| Formula | Space group | Case | Functional | Result |
|---|---|---|---|---|
| Ba2MgRuO6 | Fm-3m | 99Ru Mössbauer resonance | DFT (r2SCAN) | isomeric shift of ruthenium referred to Ru metal 0.27 mm/s; Ru quadrupole coupling constant 0.00 mm/s |
| Ni2RuPt3 | Cmmm | 99Ru Mössbauer resonance | DFT (r2SCAN) | isomeric shift of ruthenium referred to Ru metal -0.26 mm/s; Ru quadrupole coupling constant 0.11 mm/s; principal EFG component V_zz at the Ru site 1.40 ×10²¹ V/m²; η_Q(Ru) 0.34 |
| Cs2RuF6 | I4/mmm | 99Ru Mössbauer resonance | DFT (r2SCAN) | isomeric shift of ruthenium referred to Ru metal -0.31 mm/s; Ru quadrupole coupling constant 1.77 mm/s; principal EFG component V_zz at the Ru site 22.8 ×10²¹ V/m²; η_Q(Ru) 0.15 |
| Y2BiRuO8 | Cmmm | 99Ru Mössbauer spectrum | DFT (r2SCAN) | isomeric shift of ruthenium referred to Ru metal 0.14 mm/s; Ru quadrupole coupling constant -1.23 mm/s; principal EFG component V_zz at the Ru site -15.8 ×10²¹ V/m²; η_Q(Ru) 0.36 |
| PaRu2Au | P4/mmm | 99Ru Mössbauer resonance | DFT (r2SCAN) | isomeric shift of ruthenium referred to Ru metal -0.31 mm/s; Ru quadrupole coupling constant -0.54 mm/s; principal EFG component V_zz at the Ru site -6.98 ×10²¹ V/m²; η_Q(Ru) 0.10 |
| SrZrRuO6 | P-31c | 99Ru Mössbauer resonance | DFT (r2SCAN) | isomeric shift of ruthenium referred to Ru metal 0.28 mm/s; Ru quadrupole coupling constant -0.25 mm/s; principal EFG component V_zz at the Ru site -3.22 ×10²¹ V/m²; η_Q(Ru) 0.00 |
| RuPdAl2 | Fm-3m | 99Ru Mössbauer resonance | DFT (r2SCAN) | isomeric shift of ruthenium referred to Ru metal -0.50 mm/s; Ru quadrupole coupling constant 0.00 mm/s |
| HfRuIrGa | F-43m | 99Ru Mössbauer resonance | DFT (r2SCAN) | isomeric shift of ruthenium referred to Ru metal -0.54 mm/s; Ru quadrupole coupling constant 0.00 mm/s |
| CrRuRh4 | C2/m | 99Ru Mössbauer resonance | DFT (r2SCAN) | isomeric shift of ruthenium referred to Ru metal -0.03 mm/s; Ru quadrupole coupling constant -0.18 mm/s; principal EFG component V_zz at the Ru site -2.35 ×10²¹ V/m²; η_Q(Ru) 0.07 |
| KRuRhAs2 | I-4m2 | 99Ru Mössbauer resonance | DFT (r2SCAN) | isomeric shift of ruthenium referred to Ru metal -0.47 mm/s; Ru quadrupole coupling constant 0.17 mm/s; principal EFG component V_zz at the Ru site 2.20 ×10²¹ V/m²; η_Q(Ru) 0.00 |
| Cs2RuBr5Cl | I4mm | 99Ru Mössbauer spectrum | r²SCAN+rVV10 | isomeric shift of ruthenium referred to Ru metal -0.46 mm/s; Ru quadrupole coupling constant 1.52 mm/s; principal EFG component V_zz at the Ru site 19.6 ×10²¹ V/m²; η_Q(Ru) 0.00 |
| RuZn8 | I4/mmm | 99Ru Mössbauer spectrum | DFT (r2SCAN) | isomeric shift of ruthenium referred to Ru metal -0.66 mm/s; Ru quadrupole coupling constant 0.47 mm/s; principal EFG component V_zz at the Ru site 6.01 ×10²¹ V/m²; η_Q(Ru) 0.00 |
| Sc4RuPt2 | R-3m | 99Ru Mössbauer resonance | DFT (r2SCAN) | isomeric shift of ruthenium referred to Ru metal -0.18 mm/s; Ru quadrupole coupling constant 0.01 mm/s |
| YRu4B4 | I4_1/acd | 99Ru Mössbauer resonance | DFT (r2SCAN) | isomeric shift of ruthenium referred to Ru metal -0.22 mm/s; Ru quadrupole coupling constant -0.43 mm/s; principal EFG component V_zz at the Ru site -5.60 ×10²¹ V/m²; η_Q(Ru) 0.90 |
| C15H16INORu | P-1 | 99Ru Mössbauer resonance | r²SCAN+rVV10 | isomeric shift of ruthenium referred to Ru metal -0.43 mm/s; Ru quadrupole coupling constant 0.96 mm/s; principal EFG component V_zz at the Ru site 12.4 ×10²¹ V/m²; η_Q(Ru) 0.55 |
| Sc2Ru3Al | P63/mmc | 99Ru Mössbauer spectrum | DFT (r2SCAN) | isomeric shift of ruthenium referred to Ru metal 0.08 mm/s; Ru quadrupole coupling constant -0.51 mm/s; principal EFG component V_zz at the Ru site -6.59 ×10²¹ V/m²; η_Q(Ru) 0.78 |
| KSr2RuO5 | Immm | 99Ru Mössbauer resonance | DFT (r2SCAN) | isomeric shift of ruthenium referred to Ru metal 0.02 mm/s; Ru quadrupole coupling constant 0.65 mm/s; principal EFG component V_zz at the Ru site 8.37 ×10²¹ V/m²; η_Q(Ru) 0.33 |
| MnRuP | P2_1/c | 99Ru Mössbauer resonance | DFT (r2SCAN) | isomeric shift of ruthenium referred to Ru metal -0.62 mm/s; Ru quadrupole coupling constant -0.19 mm/s; principal EFG component V_zz at the Ru site -2.40 ×10²¹ V/m²; η_Q(Ru) 0.73 |
| KLi6RuO6 | R-3m | 99Ru Mössbauer resonance | DFT (r2SCAN) | isomeric shift of ruthenium referred to Ru metal 0.04 mm/s; Ru quadrupole coupling constant 0.12 mm/s; principal EFG component V_zz at the Ru site 1.53 ×10²¹ V/m²; η_Q(Ru) 0.00 |
| Cs2U3RuO12 | R-3m | 99Ru Mössbauer resonance | DFT (r2SCAN) | isomeric shift of ruthenium referred to Ru metal -0.21 mm/s; Ru quadrupole coupling constant 0.65 mm/s; principal EFG component V_zz at the Ru site 8.42 ×10²¹ V/m²; η_Q(Ru) 0.01 |
| RhRuO4 | I4_1md | 99Ru Mössbauer resonance | DFT (r2SCAN) | isomeric shift of ruthenium referred to Ru metal -0.15 mm/s; Ru quadrupole coupling constant 1.06 mm/s; principal EFG component V_zz at the Ru site 13.7 ×10²¹ V/m²; η_Q(Ru) 0.56 |
| KRuIrO6 | P312 | 99Ru Mössbauer resonance | DFT (r2SCAN) | isomeric shift of ruthenium referred to Ru metal 0.08 mm/s; Ru quadrupole coupling constant 0.52 mm/s; principal EFG component V_zz at the Ru site 6.68 ×10²¹ V/m²; η_Q(Ru) 0.00 |
| SrCaRu | C2/m | 99Ru Mössbauer resonance | r²SCAN+rVV10 | isomeric shift of ruthenium referred to Ru metal 0.29 mm/s; Ru quadrupole coupling constant 0.71 mm/s; principal EFG component V_zz at the Ru site 9.20 ×10²¹ V/m²; η_Q(Ru) 0.24 |
| CrRuIr4 | C2/m | 99Ru Mössbauer spectrum | DFT (r2SCAN) | isomeric shift of ruthenium referred to Ru metal -0.12 mm/s; Ru quadrupole coupling constant -0.23 mm/s; principal EFG component V_zz at the Ru site -3.02 ×10²¹ V/m²; η_Q(Ru) 0.28 |